## amorphous In-Zn-O with In:Zn = 5:1, O atom (bonded to 3 In; 2.90 Å from the defect) at an O vacancy (charge +2; the missing O was bonded to 4 In; nearest metals In at 2.3 Å, In at 2.5 Å, In at 2.6 Å, In at 2.7 Å and Zn at 3.2 Å)
r²SCAN results
remark: not checked against measurements; a learned potential made the glass; without the cell's charged background, about 0.2 eV higher per unit of positive charge; with the core hole its sign may differ
initial-state O 1s binding-energy shift (relative to its element's mean in the defect-free film): 0.19 eV
initial-state O 1s binding-energy shift (relative to the same atom without the defect): 0.21 eV

## α-quartz SiO₂ (P3₂21), germanium–fluorine complex (GeSi–FO), charge 0, spin 1/2, about C1 symmetry, nucleus: Si with 4 O at 1.60 to 1.61 Å, 3.17 Å from the atom with the most spin
DD-PBE0 on HSE06 geometries results
remark: the isotropic part lacks core polarization
isotropic ²⁹Si hyperfine coupling a: -5.04 MHz
axial ²⁹Si hyperfine coupling b (A∥ = a + 2b): -1.25 MHz

## polar orthorhombic (Pca21) ZrO2 with Sr on 3.12% of the cation sites and compensating vacancies on 1.56% of the O sites, (001) film at -2% biaxial strain, one quasi-random Zr31SrO63 cell, uniform polarization reversal with oxygen crossing the cation planes, through Pbcm
r²SCAN+rVV10 results
mean travel of the anions relative to the cations: 0.674 Å
effective charge of an anion over its travel: -1.96 e

## Ti at the Σ3 (112)[1-10] symmetric tilt grain boundary in fcc Al, one solute atom per 0.78 nm²
PBEsol results
remark: the same calculation in r2SCAN missed its lab check; may depend on the cell's size
segregation energy from a substitutional site in bulk Al (negative if bound) (most stable site): -0.12 eV

## H₂S + bare rutile SnO₂(110) system, coverage 0.78 per nm², reacted: split into SH (on Sn) and H (on O), 1 S-H bond opened
r²SCAN+rVV10 results
remark: not checked against measurements; depends on the slab's thickness
reactive adsorption energy from the gas (negative if exothermic): -2.13 eV

## Si(100)-(2×1), with one H on each dimer atom, etch step (*Si)2(*SiH)SiH + NH3(g) → (*Si)2SiH(NH2) + *SiH2 (NH3 breaking the Si-Si dimer bond), 1.18 nm² cell
ωB97M-V//r²SCAN+rVV10 with a CCSD(T) cluster correction results
remark: not checked against measurements
adsorption energy before reaction (negative if bound): -0.24 eV
reaction energy (from the separated reactants to the product): -0.39 eV

## single Ru atom on defective monolayer h-BN (free-standing, 4-atom vacancy: one N and its three first neighbours), adatom at its binding site
r²SCAN+rVV10 results
Bader charge of Ru: 1.43 e
Hirshfeld moment of Ru: 2.72 μB
net spin moment: 2 μB
shortest Ru-N distance: 1.93 Å

## step with initial state cyclo[C(C)CCHCHCHCH]* and final state CCHCHCHCHCC* on Mo (110)
optB88-vdW//rev-vdW-DF2 results
remark: not checked against measurements
reaction energy (each species adsorbed separately): -0.68 eV